| formula | space group | system | method | remark | result |
|---|---|---|---|---|---|
| 2H-AuAlO2 (10-10) surface | - | AuO2-terminated, with 2 Al beneath, from the bulk band edges | HSE06 | - | electron affinity 3.8 eV |
| anti-K2NiF4-type Ba4Sb2O (101) surface | - | terminated by half a plane of BaO, with Ba beneath | r2SCAN+rVV10 | - | filled surface states above valence top 0.11 eV; tensile surface stress averaged over directions 0.2 N/m |
| Lu3B5O12 | No. 53 | zirconium on the lutetium site, site multiplicity 4, Wyckoff letter e, coordinates 0.13 0 0 | r2SCAN with HSE06 band edges | - | emission width at 300 K (hole capture at charge 0) 0.71 eV |
| Cu2MgSiS4 | No. 121 | hydrogen interstitial | HSE06 | - | transition level above valence band (+1/-1) 1.27 eV; transition level below conduction band (+1/-1) 1.71 eV |
| WS2 | No. 187 | sulfur-on-tungsten antisite, 2h site at (1/3, 2/3, 0.32) | DD-RSH-CAM | further charges may be stable | transition level above valence band (0/-1) 1.10 eV; transition level below conduction band (0/-1) 0.63 eV |
| SnBrCl (101) surface | No. 62 | terminated by 2 Br, with Sn beneath, from the bulk band edges | HSE06 | - | electron affinity 3.5 eV |
| Ca3Ir3Zn | Cmcm | (001) surface, ending in half a plane of Zn over Ir | r²SCAN | - | work function 3.8 eV |
| Ca2FeO3Cl (102) surface | No. 129 | terminated by half a plane of Cl, with O, Fe, Ca, O, O, Cl, Ca, Ca, half a plane of Cl and O beneath, from the bulk band edges | r2SCAN+U | - | ionization energy 6.0 eV |
| SrSeO3 (100) surface | No. 62 | O-terminated, with Se beneath, from the bulk band edges | HSE06 | - | electron affinity 1.1 eV |
| Pb0.733Cu0.267S | Fm-3m | random alloy | r2SCAN+rVV10 | The cell didn't keep the structure that is given, since its atoms moved up to 1.3 Å from their sites, so its values are those of a distorted form | volume 24 Å³/atom |
| anatase (TiO2) | - | complex formed by magnesium on the titanium site and niobium on the titanium site | HSE06 | the host may rearrange around Mg_Ti–Nb_Ti(+2); the host may rearrange around Mg_Ti(+2) | binding energy (positive if they attract) (Fermi level at the host's own trapped hole's level) -0.05 eV |
| AgZn2InS4 | I-42m | Co on Zn's site, in the growth that favours it most | r2SCAN with HSE06 band edges | further charges may be stable | formation energy with Fermi level at valence band top (charge 0) 0.03 eV; formation energy with Fermi level at valence band top (charge -1) 2.33 eV |
| ErCuS2 | Pnma | self-trapped hole | r²SCAN | no self-trapped carrier was found | trapping energy 0.00 eV |
| clinoenstatite-type MgGeO3 | - | iron on the magnesium site, site multiplicity 4, Wyckoff letter e, coordinates 0 0.09 0.25 | r2SCAN with HSE06 band edges | - | transition level above valence band (+1/0) 2.94 eV; transition level below conduction band (+1/0) 1.65 eV |
| ZrNb3(PO4)6 (10-14) surface | No. 146 | ZrNbO4-terminated, with O beneath, from the bulk band edges | HSE06 | - | electron affinity 4.3 eV |
| Sc2Se3 | No. 70 | zinc on the scandium site, Wyckoff site 16g, x = 0.12, y = 0.12, z = 0.04, growth conditions minimizing the defect's E_form | r2SCAN with HSE06 band edges | - | formation energy with Fermi level in mid gap 0.84 eV |
| SrLaAsSe | R3m | C on As's site, in the growth that favours it most | r2SCAN+rVV10 with HSE06 band edges | - | formation energy with Fermi level at valence band top (charge 0) 1.81 eV; formation energy with Fermi level at valence band top (charge -1) 2.49 eV |
| (GaxCo1−x)2O3 (x = 0.875) | No. 12 | random alloy | HSE06 | - | calculated band gap 3.2 eV |
| CaBiO(CO3)F | No. 54 | fluorine-on-oxygen antisite, Wyck. 4d, x/a = 0.25, y/b = 0, z/c = 0.0 | r2SCAN with HSE06 band edges | The perfect crystal gains by a distortion that a defect or a carrier set off in another calculation, so it is probably unstable at 0 K, and these numbers are for the undistorted form | transition level above valence band (+1/-1) 3.81 eV; transition level below conduction band (+1/-1) 0.22 eV |
| ZnGa2GeN4 | I-42m | (110) surface, ending in ZnGeN2 over N and, on the other side, ending in N over 2 Ga | r²SCAN | - | mean surface energy 1.99 J/m²; filled surface states above valence top 0.19 eV; mean tensile surface stress averaged over directions -0.4 N/m |
| PdB2O4 | No. 122 | - | r2SCAN with HSE06 band edges | - | p type limit above valence band -0.24 eV |
| BaZr(BO3)2 | No. 148 | potassium on the barium site | DD-RSH-CAM | further charges may be stable | transition level above valence band (0/-1) 1.81 eV; transition level below conduction band (0/-1) 6.36 eV |
| TmRuB2 (100) surface | No. 62 | Ru-terminated, with 2 B beneath | r²SCAN | - | work function 4.2 eV |
| AuSnF6 (212) surface | No. 2 | F-terminated, with 2 F beneath | r2SCAN+rVV10 | - | outer atoms move out from slab middle (F) 0.55 Å |